Computed values

GGA-PBEsol run on scheelite-type samarium(III) arsenate finished: unit-cell edge length a = 5.094 Å, cell length c = 11.30 Å, crystal density = 6.553 g/cm^3, average distance from each atom to its closest neighbor = 1.834 Å, minimum first-shell distance around O = 1.721 Å, maximum distance from O to its first-shell neighbors = 1.721 Å
PBE+U run on Mg2MnNb2O8 in C2/c finished: unit-cell edge length a = 19.50 Å, lattice parameter b = 6.058 Å, cell length c = 5.217 Å, interaxial angle β in the conventional cell = 90.20 °
GGA-PBE run on NaCrTeS4 in P2/m finished: unit-cell edge length a = 6.418 Å, lattice parameter b = 3.695 Å, cell length c = 7.271 Å, crystal density = 3.285 g/cm^3, average distance from each atom to its closest neighbor = 2.530 Å, interaxial angle β in the conventional cell = 104.1 °
DFT-LDA run on WHfV2O8 in Cmmm, no spin finished: unit-cell edge length a = 6.564 Å, lattice parameter b = 6.598 Å, cell length c = 5.810 Å, crystal density = 7.815 g/cm^3, average distance from each atom to its closest neighbor = 1.934 Å
GGA-PBEsol run on ordered LiTa0.5Nb0.5O3 in C2, -1% uniaxial strain along [010] finished: unit-cell edge length a = 5.058 Å, lattice parameter b = 9.499 Å, cell length c = 5.047 Å, crystal density = 5.393 g/cm^3, average distance from each atom to its closest neighbor = 1.981 Å, minimum first-shell distance around Nb = 1.953 Å
GGA-PBE run on AgInPCl in P-6m2, at 2 GPa finished: unit-cell edge length a = 4.592 Å, cell length c = 5.540 Å, crystal density = 4.746 g/cm^3, average distance from each atom to its closest neighbor = 2.651 Å, minimum first-shell distance around P = 2.651 Å, maximum distance from P to its first-shell neighbors = 2.770 Å
GGA-PBEsol run on MnFe2PdB2 in Cmm2 finished: unit-cell edge length a = 4.312 Å, lattice parameter b = 7.348 Å, cell length c = 7.191 Å, crystal density = 8.590 g/cm^3, average distance from each atom to its closest neighbor = 2.161 Å, minimum first-shell distance around Fe = 2.091 Å
PBE+D3(BJ) run on Zn2AsI in P3m1 finished: unit-cell edge length a = 4.174 Å, cell length c = 7.177 Å, crystal density = 5.101 g/cm^3, average distance from each atom to its closest neighbor = 2.486 Å
r2SCAN meta-GGA run on ThAu in Cmcm, +3% biaxial strain in the (001) plane finished: unit-cell edge length a = 3.967 Å, lattice parameter b = 12.17 Å, cell length c = 4.415 Å, crystal density = 13.37 g/cm^3, average distance from each atom to its closest neighbor = 2.995 Å, minimum first-shell distance around Au = 2.893 Å
GGA-PBEsol run on Ag3Cu5O4 in Cm finished: unit-cell edge length a = 6.282 Å, lattice parameter b = 5.975 Å, cell length c = 9.172 Å, crystal density = 6.922 g/cm^3, average distance from each atom to its closest neighbor = 1.886 Å, interaxial angle β in the conventional cell = 100.6 °
GGA-PBEsol run on ordered Sn0.5Ge0.5STe0.25Se0.75, 2D sheet finished: unit-cell edge length a = 7.153 Å, lattice parameter b = 12.70 Å, average distance from each atom to its closest neighbor = 2.530 Å, height difference Δz between the highest and lowest atoms = 3.328 Å, maximum distance from Ge to its first-shell neighbors = 2.734 Å
PBE+D3(BJ) run on α-stannous oxide, -2.4% biaxial strain in the (001) plane finished: unit-cell edge length a = 3.746 Å, cell length c = 4.815 Å, crystal density = 6.622 g/cm^3, average distance from each atom to its closest neighbor = 2.221 Å, minimum first-shell distance around O = 2.221 Å, maximum distance from O to its first-shell neighbors = 2.221 Å; vs measured: unstrained SnO (P4/nmm): density = 6.45 g/cm³ (given as specific gravity); unstrained SnO (litharge type (B10), P4/nmm): a = 3.802, c = 4.836 Å (299 K)
r2SCAN meta-GGA run on α-gallia, -1.2% biaxial strain in the (0001) plane finished: unit-cell edge length a = 4.926 Å, cell length c = 13.56 Å, crystal density = 6.554 g/cm^3, average distance from each atom to its closest neighbor = 1.914 Å, minimum first-shell distance around Ga = 1.914 Å, maximum distance from Ga to its first-shell neighbors = 2.062 Å; vs measured: unstrained Ga2O3 (corundum, R-3c): a = 4.982, c = 13.439 Å, density = 6.44 g/cm³ (calculated from unit cell)
GGA-PBE run on HfTi2VO8 in Cm, +1.5% biaxial strain in the (001) plane finished: unit-cell edge length a = 12.62 Å, lattice parameter b = 3.896 Å, cell length c = 6.604 Å, crystal density = 4.848 g/cm^3, average distance from each atom to its closest neighbor = 1.889 Å, minimum first-shell distance around Hf = 2.000 Å
GGA-PBE run on BaPd2P2 in P4/mmm, at 2 GPa finished: unit-cell edge length a = 4.268 Å, cell length c = 5.601 Å, crystal density = 6.707 g/cm^3, average distance from each atom to its closest neighbor = 2.630 Å, minimum first-shell distance around P = 2.417 Å, maximum distance from P to its first-shell neighbors = 2.453 Å; vs measured: BaPd2P2 (CeMg2Si2 type, P4/mmm) at ambient pressure: a = 4.256, c = 5.647 Å (powder)
DFT-LDA run on PbBi2ZrO6 in R3, R3 order with 100% unlike pairs finished: unit-cell edge length a = 5.980 Å, cell length c = 14.61 Å, crystal density = 8.947 g/cm^3, average distance from each atom to its closest neighbor = 2.175 Å